Calculated properties

| formula | symmetry | theory | result |
|---|---|---|---|
| Eu3WO9B | P63, hexagonal | r2SCAN | Eu spin moment magnitude (with SOC) 5.93 μB; net spin moment μ_S from a spin-orbit calculation 17.92 μB per formula unit |
| Rb3PuO4(OH)2·3H2O | C2/c | r2SCAN+U | Pu spin moment magnitude (with SOC) 0.92 μB; net spin moment μ_S from a spin-orbit calculation 0.97 μB per formula unit |
| Ni9Hf2La | R-3m, rhombohedral | r2SCAN | Ni spin moment magnitude (with SOC) 0.10 μB; net spin moment μ_S from a spin-orbit calculation 0.62 μB per formula unit |
| Rh2PuCeP2 | P-3m1, trigonal | r2SCAN | Ce spin moment magnitude (with SOC) 0.36 μB; Pu spin moment magnitude (with SOC) 4.35 μB |
| Mn3TlBr8 | R-3m, rhombohedral | r2SCAN+U+rVV10 | Mn spin moment magnitude (with SOC) 4.57 μB; net spin moment μ_S from a spin-orbit calculation 14.49 μB per formula unit |
| InNpI6 | C2 | r2SCAN+rVV10 | Np spin moment magnitude (with SOC) 3.70 μB |
| Ac2NpO6 | Pnnm | r2SCAN+U | Np spin moment magnitude (with SOC) 0.94 μB; net spin moment μ_S from a spin-orbit calculation 0.95 μB per formula unit |
| GdPdSbO6 | P312 | r2SCAN | Gd spin moment magnitude (with SOC) 6.85 μB; net spin moment μ_S from a spin-orbit calculation 6.97 μB per formula unit |
| Co2PaOsO8 | Cmmm | r2SCAN+U | Co spin moment magnitude (with SOC) 2.52 μB; Os spin moment magnitude (with SOC) 0.32 μB |
| NpY3K4S8 | R-3m, rhombohedral | r2SCAN+rVV10 | Np spin moment magnitude (with SOC) 3.49 μB; net spin moment μ_S from a spin-orbit calculation 3.86 μB per formula unit |
| Pt2MnTe6 | C2/m, monoclinic | r2SCAN+rVV10 | Mn spin moment magnitude (with SOC) 3.72 μB; net spin moment μ_S from a spin-orbit calculation 3.44 μB per formula unit |
| Am5LaN6 | C2/m, monoclinic | r2SCAN | N spin moment magnitude (with SOC) 0.29 μB; net spin moment μ_S from a spin-orbit calculation 29.18 μB per formula unit |
| AuSb2H4F16 | P-1, triclinic | r2SCAN+rVV10 | Au spin moment magnitude (with SOC) 0.59 μB; net spin moment μ_S from a spin-orbit calculation 0.95 μB per formula unit |
| Tl2Sc2Gd2O | I4/mmm, tetragonal | r2SCAN | Gd spin moment magnitude (with SOC) 7.04 μB |
| PuThCl6 | R-3, rhombohedral | r2SCAN+rVV10 | Pu spin moment magnitude (with SOC) 5.16 μB; net spin moment μ_S from a spin-orbit calculation 5.83 μB per formula unit |
| RaCeAgSe3 | Cmcm | r2SCAN+rVV10 | Ce spin moment magnitude (with SOC) 1.01 μB |
| OsRb2Cl4F2 | I4/mmm, tetragonal | r2SCAN+rVV10 | Os spin moment magnitude (with SOC) 0.92 μB |
| Ac3NpO7 | Cmcm | r2SCAN+U | Np spin moment magnitude (with SOC) 1.70 μB; net spin moment μ_S from a spin-orbit calculation 1.86 μB per formula unit |
| PuU2O6 | Immm, orthorhombic | r2SCAN+U | U spin moment magnitude (with SOC) 1.54 μB; Pu spin moment magnitude (with SOC) 3.66 μB; net spin moment μ_S from a spin-orbit calculation 7.64 μB per formula unit |
| HfCrAl5 | P4/mmm | r2SCAN | Cr spin moment magnitude (with SOC) 2.62 μB; net spin moment μ_S from a spin-orbit calculation 2.68 μB per formula unit |
| PuNa2KBr6 | R3, rhombohedral | r2SCAN+rVV10 | Pu spin moment magnitude (with SOC) 4.64 μB; net spin moment μ_S from a spin-orbit calculation 4.86 μB per formula unit |
| Tl3Ca2US6 | C2/m | r2SCAN+rVV10 | U spin moment magnitude (with SOC) 1.11 μB |
| CrKTeO6 | P312, trigonal | r2SCAN | Cr spin moment magnitude (with SOC) 0.94 μB |
| PuNaK2F6 | P21/c, monoclinic | r2SCAN+U | Pu spin moment magnitude (with SOC) 4.22 μB; net spin moment μ_S from a spin-orbit calculation 4.86 μB per formula unit |